Calculated properties

compound	symmetry	case	method	calculated bandgap [eV]	experiment
AlB2 (aluminium diboride)	P6/mmm	-	SCAN	0.00	-
rock-salt lead monotelluride	-	under uniaxial strain of +3.6% in the [111] direction, other dimensions fixed	DFT-HSE06	1.01	unstrained PbTe (rock salt, Fm-3m): band gap 0.31 eV (300 K)
Mg2NbN3	C2/c	-	mBJ	2.00	-
Ti3In	Pm-3m	-	r2SCAN-L	0.00	-
ordered Cs1.5Na1.5P	R-3m	-	DFT-HSE06	0.88	-
TaAl	P21/m	-	SCAN+rVV10	0.00	TaAl (phase not stated): band gap 0 eV (metallic, no gap)
CaCu2Ge2	I4/mmm	-	DFT-HSE06	0.00	-
half-Heusler ScRhTe	-	+2.25% (001) biaxial strain	LMBJ	0.77	-
CaMg5As4	P-3m1	-1.5% biaxial strain in the (10-10) plane	DFT (LDA)	0.76	-
TiW3CN3	P-6m2	-	HSE12	0.00	-
tetragonal iron hemiboride	I4/mcm	pressure: 8 GPa	DFT-HSE06	0.00	Fe2B (I4/mcm) at ambient pressure: band gap 0 eV (a metal, no gap)
La4SnSe3	I4/mmm	-	OFR2	0.00	-